- zabuyelite (lithium carbonate) (C2/c): r²SCAN electron effective mass m* 1.90 m₀